DFT results

Within PBEsol molecular dynamics, one impact of a neutral 25 eV Br atom on bare Si(100), with buckled dimers (p(2×2)) (incident along the normal, on a line that passes 1.79 Å from Si at the top and 0.84 Å from Si 1.4 Å below the top, slab at 0 K) (remark: not checked against measurements; one trajectory, not a mean) is found to have a largest depth attained by Br along the inward normal from the uppermost host atom (negative above it) of 3.59 Å and a max. target-atom recoil energy of 6.10 eV.